{"compound": "TaNb₂Cr₂Mo", "space_group": "No. 65", "method": "r2SCAN", "D_calc [g/cm^3]": 10.17, "nearest-neighbor distance averaged over all atoms [Å]": 2.624, "a-axis length [Å]": 3.170, "lattice constant b [Å]": 4.560, "length of lattice vector c [Å]": 12.80, "mean bond length between the Cr site and its 8 nearest neighbours [Å]": 2.686}
{"compound": "CaZn₂As₂", "space_group": "No. 164", "experiment": "density 5.06 g/cm³ (CaAl2Si2 type, X-ray density, X-ray diffraction), a = 4.162, c = 7.01 Å (CaAl2Si2 type, X-ray diffraction)", "method": "r2SCAN", "D_calc [g/cm^3]": 5.094, "nearest-neighbor distance averaged over all atoms [Å]": 2.615, "a-axis length [Å]": 4.152, "length of lattice vector c [Å]": 7.001, "mean bond length between the As site and its 7 nearest neighbours [Å]": 2.739}